First-principles data

With r²SCAN, we obtain for TaFeB(10-10) surface (P-62m) (10.2 Å film) (remark: doubtful) a total magnetic moment per atom of 0.25 Bohr magnetons per atom. Calculations on LaMnSbO6 (P312) with r2SCAN+SOC yield a total magnetic moment per atom of 0.33 Bohr magnetons per atom. Calculations on Rb3MoSe4 (I-43m) with HSEsol yield a total magnetic moment per atom of 0.12 Bohr magnetons per atom. With GGA-PBEsol, we obtain for a (10-10)-cut slab of YNi2Ge (about 10 Å thick (on the ordered crystal's own axes), with Co for the outermost Ni) a total magnetic moment per atom of 0.17 Bohr magnetons per atom.